Within RPBE//rev-vdW-DF2, the reaction Hf(CpH)(NH2)Cl* → Hf(CpH)Cl* + NH2* on Hf/N-terminated HfN(100) is found to have an activation barrier from the adsorbed reactant of 1.12 eV. N(CH3)2 elimination from surface-bound Mo(N(CH3)2)4, giving adsorbed Mo(N(CH3)2)3 and adsorbed N(CH3)2, on Mo(321) with 5.4 Si atoms/nm² preadsorbed (slab area 1.67 × 10⁻¹⁴ cm² per cell) was studied in r²SCAN+rVV10//rev-vdW-DF2 (remark: the same calculation in rev-vdW-DF2 missed its lab check on clean surfaces' barriers; the barrier may be too high, as the path starts above the reactants' lowest state; only an estimate, as no saddle converged), where its activation barrier from the adsorbed reactant equals 0.63 eV and its energy of the transition state relative to the gas-phase reactant equals -0.81 eV. CH3CH2CH2CH* dissociating to CH3CH2CH2C* + H* on Al/Cu-terminated η2-CuAl(001) (b < c < a) was studied in r²SCAN+rVV10//rev-vdW-DF2 (remark: the same calculation in rev-vdW-DF2 missed its lab check), where its activation barrier from the adsorbed reactant equals 1.49 eV. the decomposition of surface-bound CH2CHCH to surface-bound C2H2 and CH2 on aluminum-terminated Ni2Al3(10-11) was studied in rev-vdW-DF2 (remark: this method missed its lab check), where its activation barrier from the adsorbed reactant equals 1.13 eV. Within rev-vdW-DF2, Al(C2H5)3* → Al(C2H5)2* + C2H5* on F-precovered, Al-terminated RuAl(100) (11.2 F/nm²) (slab area 1.07 × 10⁻¹⁴ cm² per cell) (remark: this method missed its lab check on clean surfaces' barriers; the layer rearranges into a higher form than its reference, and a lower one may exist; it may split as it lands) is found to have an activation barrier from the adsorbed reactant of 0.08 eV. Within r²SCAN+rVV10//rev-vdW-DF2, the reaction SiH3CH3* → CH3* + SiH3* on Si-terminated MnP-type RhSi(011) (axes b < a < c) precovered with 8.8 CH3 per nm² (1.58 nm² cell) (remark: the same calculation in rev-vdW-DF2 missed its lab check on clean surfaces' barriers; the layer rearranges into a lower form than its reference; the layer has a lower arrangement that the search missed; counts from the reactant's rearranged layer; the top may be too high, as its layer is in a higher form than the reactant's; the search may have missed a lower arrangement of the layer; only an estimate, as no saddle converged) is found to have an activation barrier from the adsorbed reactant of 3.54 eV. the reaction Ni(PF3)4* → Ni(PF3)3* + PF3* on Ni/Si-terminated NiSi(111) precovered with 2.6 Si per nm² (1.54 nm² cell) was studied in rev-vdW-DF2 (remark: this method missed its lab check on clean surfaces' barriers), where its activation barrier from the adsorbed reactant equals 0.98 eV and its energy of the transition state relative to the gas-phase reactant equals 0.44 eV. the reaction C2H6* → 2 CH3* on Al-terminated D023-ZrAl3(110) was studied in optB88-vdW//rev-vdW-DF2 (remark: the same calculation in rev-vdW-DF2 missed its lab check), where its activation barrier from the adsorbed reactant equals 2.60 eV and its energy of the transition state relative to the gas-phase reactant equals 2.34 eV. Within RPBE//rev-vdW-DF2, the reaction Ru(C6H6)(chd)* → Ru(cyclo[CCHCHCHCHCH])(chd)* + H* on Ru(10-15) (chd: 1,3-cyclohexadiene) (remark: an adsorbate's ring lies on the surface, and has nearly left its metal) is found to have an activation barrier from the adsorbed reactant of 0.28 eV. Within rev-vdW-DF2, the reaction SiH3Cl* → SiH2Cl* + H* on Si-terminated tetragonal WSi2(112) precovered with 9.6 Si per nm² (1.24 nm² cell) (remark: this method missed its lab check on clean surfaces' barriers; the surface itself rearranges) is found to have an activation barrier from the adsorbed reactant of 0.41 eV, a reverse activation barrier from the separately adsorbed products of 1.20 eV and an energy of the transition state relative to the gas-phase reactant of -0.16 eV. Within rev-vdW-DF2, the elementary step Ir(CH2CHCH2)3* → Ir(CH2CHCH2)2(CH2CHCH)* + H* on CO-covered Ir(111) with 5.6 preadsorbed CO per nm² (slab area 1.61 × 10⁻¹⁴ cm² per cell) (remark: this method missed its lab check on clean surfaces' barriers; the barrier may be too high, as the path starts above the reactants' lowest state) is found to have an activation barrier from the adsorbed reactant of 0.77 eV. Within r²SCAN+rVV10//rev-vdW-DF2, Rh–CF3C(O)CC(CF3)O bond cleavage in Rh(CF3C(O)CC(CF3)O)(CO)2*, yielding Rh(CO)2* and CF3C(O)CC(CF3)O*, on Rh(111) (remark: the same calculation in rev-vdW-DF2 missed its lab check; the saddle has no imaginary mode on a rigid slab; the barrier may be far too high, as the path may not begin at the reactant's lowest pose; the slab's lower magnetic state isn't used) is found to have an activation barrier from the adsorbed reactant of 0.38 eV. the reaction Co(tmeda)Cl2* → CoCl2* + tmeda* on Co/Si-terminated CoSi(100) precovered with 6.4 Cl per nm² (1.56 nm² cell, tmeda: tetramethylethylenediamine) was studied in r²SCAN+rVV10//rev-vdW-DF2 (remark: the same calculation in rev-vdW-DF2 missed its lab check on clean surfaces' barriers; the energy of spin polarization is rev-vdW-DF2's; the barrier may be far too high, as the path may not begin at the reactant's lowest pose; only an estimate, as no saddle converged; the slab's lower magnetic state isn't used; may be off by tenths of an eV, from the treatment of spin), where its activation barrier from the adsorbed reactant equals 0.97 eV. Within RPBE//rev-vdW-DF2, the reaction Ni(CH2CHCH2)(Cp)* → Ni(Cp)* + CH2CHCH2* on Al/Ni-terminated NiAl(110) precovered with 12.8 Al per nm² (0.94 nm² cell) (remark: the surface itself rearranges; the barrier may be far too high, as the path may not begin at the reactant's lowest pose) is found to have an activation barrier from the adsorbed reactant of 1.29 eV. Within rev-vdW-DF2, the reaction AlH3(N(CH3)3)* → AlH2(N(CH3)3)* + H* on Al-terminated Al3Ta(110) precovered with 8.6 CH3O per nm² (1.4 nm² cell) (remark: this method missed its lab check on clean surfaces' barriers; an adsorbed state may be short-lived; it may split as it lands; the layer has a lower arrangement that the search missed; the surface itself rearranges; the layer rearranges into a higher form than its reference, and a lower one may exist; only an estimate, as no saddle converged) is found to have an activation barrier from the adsorbed reactant of 0.50 eV. Within rev-vdW-DF2, the reaction AlCl3* → AlCl2* + Cl* on Al/Sc-terminated Al3Sc(111) precovered with 3.0 (Cp) per nm² (slab area 2.03 × 10⁻¹⁴ cm² per cell) (remark: this method missed its lab check on clean surfaces' barriers; the surface itself rearranges; the saddle has no imaginary mode on a rigid slab; may include a further rebuilding of the surface) is found to have an activation barrier from the adsorbed reactant of 0.33 eV. the dissociation of adsorbed AlH(CH3)2 into adsorbed AlH(CH3) and CH3 on the Al/Ir-terminated IrAl(110) surface bearing 9.8 F atoms per nm² (slab area 1.02 × 10⁻¹⁴ cm² per cell) was studied in rev-vdW-DF2 (remark: this method missed its lab check on clean surfaces' barriers; the surface itself rearranges; the layer rearranges into a higher form than its reference, and a lower one may exist; an adsorbed state may be short-lived; it may split as it lands; the layer has a lower arrangement that the search missed; the saddle has no imaginary mode on a rigid slab; the search may have missed a lower arrangement of the layer; may include a further rebuilding of the surface), where its activation barrier from the adsorbed reactant equals 0.20 eV. the reaction Al(iPr-amd)(CH3)* → Al(iPr-amd)* + CH3* on Al/Cu-terminated θ-CuAl2(101) (iPr-amd: N,N'-diisopropylacetamidinate) was studied in RPBE//rev-vdW-DF2, where its activation barrier from the adsorbed reactant equals 0.17 eV. the reaction cyclo[CH(CH3)CH2N(CH3)2SiHO]* → SiHN(CH2CH(CH3)(O))(CH3)2* on Ni(111) was studied in r²SCAN+rVV10//rev-vdW-DF2 (remark: the same calculation in rev-vdW-DF2 missed its lab check), where its activation barrier from the adsorbed reactant equals 1.20 eV. Within RPBE//rev-vdW-DF2, the reaction CH3C(CH)NH2* → CH3C(C)NH2* + H* on Pt(111) is found to have an activation barrier from the adsorbed reactant of 0.35 eV. the reaction Ti(N(CH3)2)3(Cp)* → Ti(N(CH3)2)2(Cp)* + N(CH3)2* on Si-terminated C54-TiSi2(111) precovered with 7.7 CH3 per nm² (slab area 1.82 × 10⁻¹⁴ cm² per cell) was studied in RPBE//rev-vdW-DF2 (remark: the surface itself rearranges; an adsorbed state may be short-lived; the barrier may be too high, as the path starts above the reactants' lowest state; the layer rearranges into a higher form than its reference, and a lower one may exist; the reactant is unbound in this method, so this means little), where its activation barrier from the adsorbed reactant equals 3.32 eV. the reaction SiH2* → SiH* + H* on Co/Si-terminated CoSi2(110) was studied in rev-vdW-DF2 (remark: this method missed its lab check; the saddle has no imaginary mode on a rigid slab), where its activation barrier from the adsorbed reactant equals 0.02 eV. Within rev-vdW-DF2, the surface reaction SiCl4_ad → SiCl3_ad + Cl_ad on Si-terminated MoSi2(112) (tetragonal phase) in the presence of 14.5 coadsorbed F per nm² (slab area 1.24 × 10⁻¹⁴ cm² per cell) (remark: this method missed its lab check on clean surfaces' barriers; the surface itself rearranges; the layer has a lower arrangement that the search missed; the saddle has no imaginary mode on a rigid slab; may include a further rebuilding of the surface; the saddle is mainly another motion than the bond's breaking) is found to have an activation barrier from the adsorbed reactant of 3.19 eV. Within RPBE//rev-vdW-DF2, the reaction CH3CHCH* → CH2CHCH* + H* on Si-terminated Mo5Si3(110) (remark: a much lower path may exist) is found to have an activation barrier from the adsorbed reactant of 1.29 eV. the surface reaction cyclo[CH2CH2CH2CHCH](ads) → cyclo[CH2CH2CHCHCH](ads) + H(ads) on Ti5Si3(0001) with mixed Si/Ti termination was studied in optB88-vdW//rev-vdW-DF2 (remark: the same calculation in rev-vdW-DF2 missed its lab check; the program warned about an electronic state), where its activation barrier from the adsorbed reactant equals 0.77 eV and its energy of the transition state relative to the gas-phase reactant equals -1.16 eV. the reaction Ti(CH3)(NH3)Cp2* → Ti(NH3)Cp2* + CH3* on N/Ti-terminated TiN(100) was studied in r²SCAN+rVV10//rev-vdW-DF2 (remark: the same calculation in rev-vdW-DF2 missed its lab check; only an estimate, as no saddle converged), where its activation barrier from the adsorbed reactant equals 0.60 eV.